Q: What does HSE06 give for Fe₃Sr₂O₃S₂ (space group Pbam, #55)?
A: The total magnetic moment per atom is 1.2 μB per atom.